Computed values

Calculations on TiRuFeGe (space group F-43m) with DSH yield a calculated largest eigenvalue gap in the neighborhood of the Fermi level of 1.438 eV and a calculated energy gap between occupied and unoccupied states of 1.438 eV.
Calculations on a neutral Zn vacancy (site 1 of 4) in Mg3CdZn4O8 (space group P3m1) (48-atom cell) with r²SCAN (remark: doubtful: the moment doesn't fit the electron count, so bands are partly filled on this k-mesh) yield a calculated largest eigenvalue gap in the neighborhood of the Fermi level of 0.763 eV and a calculated energy gap between occupied and unoccupied states of 0.000 eV.
With PBEsol, we obtain for ZnTiN2 (space group Pna2_1) a calculated largest eigenvalue gap in the neighborhood of the Fermi level of 2.337 eV and a calculated energy gap between occupied and unoccupied states of 2.337 eV.
Calculations on FePO4 (space group C2221) with r²SCAN (remark: not the ground state) yield a calculated largest eigenvalue gap in the neighborhood of the Fermi level of 2.195 eV and a calculated energy gap between occupied and unoccupied states of 2.195 eV.
As measured, undoped CdSiAs2 (chalcopyrite, I-42d) has a band gap of 1.55 eV (298 K, direct). Calculations on Zr substituting for Cd in chalcopyrite CdSiAs2 (space group I-42d) (1 in 8) with DSH yield a calculated largest eigenvalue gap in the neighborhood of the Fermi level of 0.612 eV, a calculated energy gap between occupied and unoccupied states of 0.474 eV, a total spin magnetic moment of the cell of 2 μB and a largest single-site spin moment (m_max) of 0.912 μB.
With LDA, we obtain for MgInCl3 (space group Pm-3m) a calculated largest eigenvalue gap in the neighborhood of the Fermi level of 3.306 eV and a calculated energy gap between occupied and unoccupied states of 3.306 eV.
With PBEsol, we obtain for neutral antisite bromine on the phosphorus sublattice (BrP) in Ca4PAsBr2 (space group P2/m) (32-atom supercell) a calculated largest eigenvalue gap in the neighborhood of the Fermi level of 1.256 eV and a calculated energy gap between occupied and unoccupied states of 0.000 eV.
Calculations on gallium on the palladium site (GaPd) (site 2 of 2) in Pd2P2O7 (space group C2/c) (1 of 8 replaced) with HSE06 yield a calculated largest eigenvalue gap in the neighborhood of the Fermi level of 1.843 eV, a calculated energy gap between occupied and unoccupied states of 1.843 eV, a total spin magnetic moment of the cell of 1 μB and a largest single-site spin moment (m_max) of 0.802 μB.